Q: What does PBE give for cubic CsAuI₂ (space group Pa3̄) (nonmagnetic calculation)?
A: The E_form is -0.9 eV/atom.

Q: What does r2SCAN give for tetragonal PbTc₂O₆ (space group P4/mmm)?
A: The net spin moment is 0.0 μB/atom.

Task: estimate the r2SCAN+U+rVV10 result for CsCr2Cl4F3 (space group I41/amd).
Answer: maximum local magnetic moment 2.31 μ_B, magnetisation μ0M 0.00 T and E(lowest non-FM order) − E(FM) -10 meV per magnetic atom

Q: What does HSE06 give for Li3NbO4 (space group Pmn21)?
A: The calculated smallest direct gap is 7.27 eV and the mass density is 3.28 g/cm^3.

Task: estimate the r2SCAN result for cubic Tm₃In (space group Pm3̄m) (remark: 4f moments left out).
Answer: maximum local magnetic moment 0.32 μ_B, magnetisation μ0M 0.16 T, spin polarization ratio at the Fermi energy (absolute value) 48 % and E(lowest non-FM order) − E(FM) 10 meV per magnetic atom

Q: What does PBE give for LiLaTiO4 (space group P4/nmm)?
A: The mass density is 4.88 g/cm^3, the energy relative to competing phases is 26 meV/atom and the cohesive energy Ec is 6.42 eV/atom.

Task: estimate the r2SCAN+rVV10 result for tulameenite (FePt₂Cu).
Answer: maximum local magnetic moment 3.48 μ_B, magnetisation μ0M 0.00 T, spin polarization ratio at the Fermi energy (absolute value) 0.0 % and E(lowest non-FM order) − E(FM) -149 meV per magnetic atom

Q: What does r2SCAN+rVV10 give for orthorhombic rubidium dibromoiodide (space group Pnma)?
A: The net spin moment is 0.0 μB/atom.

Task: estimate the r2SCAN+rVV10 result for monoclinic RbHgSbSe₃ (space group P2₁/c).
Answer: mass density 5.79 g/cm^3, energy relative to competing phases -1 meV/atom and cohesive energy Ec 2.71 eV/atom

Q: What does r2SCAN give for hexagonal KLiBeF₄ (space group P6₃)?
A: The r2SCAN electronic dielectric constant is 1.79.

Q: What does PBEsol give for Ca3HgTl (space group I4mm)?
A: The E_form is -0.5 eV/atom.

Q: What does r2SCAN+D4 give for monoclinic Al₂ZrTe₆ (space group Pm)?
A: The IP of the freestanding monolayer is 4.13 eV, the ΔE_vac across an isolated layer is 0.32 eV, the calculated band gap increase from bulk to freestanding monolayer is 0.00 eV, the areal magnetization of an isolated monolayer is 0 μB per nm² and the area-normalized exfoliation energy is 11.6 meV/Å².

Task: estimate the r2SCAN+rVV10 result for rhombohedral NbSCl (space group R3m).
Answer: net spin moment 0.0 μB/atom

Task: estimate the r2SCAN result for tetragonal K₅Au₄Se₈Cl (space group P4/m).
Answer: E_form -0.8 eV/atom

Task: estimate the r2SCAN result for cubic V₃AuC (space group Pm3̄m).
Answer: mass density 9.30 g/cm^3, cohesive energy Ec 5.39 eV/atom and Fermi-level density of states 0.31 per eV per atom

Q: What does r2SCAN give for tetragonal K₂AgCl₃F₂ (space group P4/mmm)?
A: The E_form is -1.6 eV/atom.

Task: estimate the PBE result for cubic spinel zinc germanate.
Answer: shear modulus 63 GPa and Young's modulus E 167 GPa

Q: What does r2SCAN+rVV10 give for BaPbBr4 (space group P321)?
A: The V/N is 31 A^3/atom.

Q: What does r2SCAN give for orthorhombic Y₃Au₄Ge₄ (space group Immm)?
A: The V/N is 21 A^3/atom.

Task: estimate the r2SCAN result for rhombohedral U₅P₂S₃ (space group R3̄m).
Answer: V/N 22 A^3/atom

Q: What does r2SCAN give for triclinic CuIrF₆ (space group P1̄)?
A: The E_form is -1.7 eV/atom.

Task: estimate the r2SCAN result for CaPdH2 (space group Pmma).
Answer: E_form -0.6 eV/atom

Task: estimate the r2SCAN result for rhombohedral Tl₃ReO₅ (space group R3̄).
Answer: net spin moment 0.0 μB/atom

Q: What does r2SCAN give for orthorhombic FeIrSi (space group Pnma)?
A: The net spin moment is 1.0 μB/atom.

Task: estimate the r2SCAN result for rhombohedral LiAsSe₂ (space group R3̄).
Answer: net spin moment 0.0 μB/atom

Task: estimate the HSE06 result for triclinic Sm₄Ni₃WO₁₂ (space group P1̄) (remark: 4f moments left out).
Answer: maximum local magnetic moment 1.69 μ_B, magnetisation μ0M 0.10 T and E(lowest non-FM order) − E(FM) -46 meV per magnetic atom

Q: What does r2SCAN give for monoclinic LiAgF₄ (space group C2/m)?
A: The mass density is 4.32 g/cm^3, the energy relative to competing phases is 10 meV/atom and the cohesive energy Ec is 3.21 eV/atom.

Task: estimate the r2SCAN+U result for Mn2O3(OH) (space group C2/m).
Answer: E_form -1.8 eV/atom

Task: estimate the r2SCAN+U result for monoclinic NaVSi₂O₆ (space group C2/c).
Answer: mass density 3.51 g/cm^3 and energy relative to competing phases -42 meV/atom

Q: What does r2SCAN+rVV10 give for trigonal Ba₃Cu₂Cd₂Sb₄ (space group P3̄m1)?
A: The E_form is -0.8 eV/atom.

Task: estimate the PBEsol result for KNi4BeAs2 (space group P4/mmm).
Answer: V/N 16 A^3/atom

Q: What does r2SCAN give for Re7CoN2 (space group C2/m)?
A: The mass density is 18.51 g/cm^3, the energy relative to competing phases is 36 meV/atom, the cohesive energy Ec is 6.76 eV/atom and the Fermi-level density of states is 0.32 per eV per atom.